At the PW6B95-D3(BJ)//ωB97X-D3(BJ) level, gaseous Co(Me-amd)2 (Me-amd: N,N'-dimethylacetamidinate) shows an energy of the doublet relative to the quartet of 22.3 kJ/mol.